DFT results

Compound & Case & Method & Remark & Result \\
\hline
non-crystalline HfO$_2$ carrying 6.7 OH per nm² of surface & In atom (bonded to 3 Cl, and to 2 O of the surface) of intact adsorbed InCl3, coverage 0.84 per nm² & r2SCAN on r2SCAN+rVV10 geometries & one small patch, and a learned potential made the glass & ground-state QTAIM charge of In 1.79 e; Bader atomic charge q(In) in the core-hole final state, hole charge counted 2.19 e; gain in QTAIM electron population of the adsorbate due to the core hole (exaggerates the charge transfer) 0.26 \\
AlN(0001) slab with three F adatoms per four first-layer Al atoms & Cl atom (bonded to Mo; one of 2 alike) of intact adsorbed MoO2Cl2, coverage 1.00 per nm² & PBEsol ΔSCF on r2SCAN+rVV10 geometries & its lab check passed, but had no case like this; the slab has an unscreened polarization field; the slab's own field lowers the top's lines by roughly 0.55 eV against the substrate's; a bond of the surface opens; less sure, as electrons probably drifted into a level that the hole pulls down & E$_B$(Cl 2p3/2) (adsorbate-free surface E$_{vac}$ = 0, calibrated to one experimental line) 205.87 eV \\